MgZn7(O2)8 [R-3]
functional: r2SCANh
calculated band gap: 4.2 eV

triclinic SrBiVO₅ (strontium bismuth vanadium oxide) [P1̄], (011̄) surface
functional: GGA-PBEsol
surface energy: 0.5 J/m²

GaZr₂C MAX phase, dilute Os impurity
functional: r²SCAN
heat of solution of Os on Ga's site: 1.10 eV
heat of solution of Os on Ga's site at saturation: 1.75 eV
change of volume by one atom of Os on Ga's site: -3.9 Å³

Li24CuNb7O28 [P1]
functional: r²SCAN
bulk modulus: 92 GPa

half-Heusler SnPdTi
functional: DD-r2SCANH with spin-orbit coupling
excess of the least direct gap over the band gap by DD-r2SCANH: 0.79 eV

Ga18O18(AsO4)5(PO4) [P1]
functional: r2SCANh
calculated band gap: 4.6 eV

cubic IrPSe [P2₁3]
functional: HSE
calculated band gap: 2.3 eV

MgHg7Zn24S32 [Cm]
functional: r2SCANh
calculated band gap with spin-orbit coupling: 2.51 eV
density: 5.00 g/cm³
energy above competing phases: 15 meV/atom

trigonal CsCu₃O₂ (cesium copper oxide) [P3̄m1]
functional: r2SCAN+rVV10
remark: no self-trapped carrier was found
hole self-trapping energy: 0.00 eV

hexagonal Cu-Zr-Sn compound Cu₂ZrSn(112̄0) surface [P6₃/mmc]
functional: RPBE
adsorption energy of H by RPBE: -0.49 eV
adsorption energy of O by RPBE: -0.96 eV
adsorption energy of H less that of O by RPBE: 0.46 eV

triclinic Hf₄GeSi₇ [P1̄]
functional: r²SCAN
net moment: 0.0 μB per atom

kesterite SnBeCu₂Se₄(102) surface
functional: r2SCAN+rVV10
remark: may be polar
surface energy: 0.6 J/m²

DyCu2Ge2 [I4/mmm], (116) surface
functional: r²SCAN
surface energy: 1.2 J/m²

tetragonal Bi₁₆O₂₅ (bismuth oxide) [I4̄2m]
functional: HSE
calculated band gap: 0.6 eV

tetragonal Ga₂BiTe (gallium bismuth telluride) [I4₁/amd]
functional: r2SCAN+rVV10
remark: with most of the surface rearranged
elongation of the equilibrium shape: 1
flatness of the equilibrium shape: 1.06
share of the equilibrium shape on its main form of face: 73 %
mean surface energy of the equilibrium shape: 0.43 J/m²
formation energy of a 5 nm particle: 0.041 eV per atom
sphericity of the equilibrium shape: 0.94

orthorhombic In₅As₃S₃ [Pmm2]
functional: HSE
calculated band gap: 1.0 eV

orthorhombic Rh₂InSi (rhodium indium silicide) [Pmmn]
functional: r2SCAN+rVV10
bulk modulus: 162 GPa

orthorhombic Zr₃AgN (zirconium silver nitride) [Cmcm]
functional: r²SCAN
energy of the cheapest swap of two unlike atoms: 2.89 eV

monoclinic In₇PdAs₈S₃₂ [C2]
functional: r2SCAN+rVV10
density: 3.50 g/cm³
energy above competing phases: 116 meV/atom
cohesive energy: 3.30 eV/atom

Sc2TeO6 [P321]
functional: r²SCAN
bulk modulus: 168 GPa

tetragonal Lu-Hf-Ir compound LuHfIr₂ [P4/mmm]
functional: r²SCAN
energy of formation: -1.0 eV per atom

orthorhombic Tl₂Se₂S [Cmc2₁]
functional: r2SCAN+rVV10
energy of formation: -0.2 eV per atom

monoclinic PdAuO₂ (palladium gold oxide) [C2/m]
functional: r²SCAN
bulk modulus: 125 GPa

rhombohedral Sb₄SeS₂ [R3̄m]
functional: r2SCAN+D4
shear modulus: 19 GPa
Young's modulus: 48 GPa

Ge32AsSe31 [Pm-3m]
functional: r²SCAN
volume: 22 Å³ per atom

trigonal TiPrSbO₆(101̄1) surface [P312]
functional: r²SCAN
surface energy: 1.0 J/m²

monoclinic Fe₃MnCa₂Sr₂O₁₂ [Pm]
functional: r2SCAN+U
energy of formation: -2.3 eV per atom

hexagonal Sc-Tc-Fe compound Sc₂Tc₃Fe [P6₃/mmc]
functional: r²SCAN
bulk modulus: 173 GPa

monoclinic Ag₂SiS₃(001) surface [P2₁/c]
functional: r2SCAN+rVV10
surface energy: 0.4 J/m²

tetragonal SnAuZnCuSe₄(101) surface [I4̄]
functional: r2SCAN+rVV10
surface energy: 0.4 J/m²

Ga7Al(BF4)8 [I-42m]
functional: r²SCAN
energy of formation: -2.6 eV per atom

Na3Ni2SbO6 [C2/m]
functional: r2SCAN+U
calculated band gap: 3.1 eV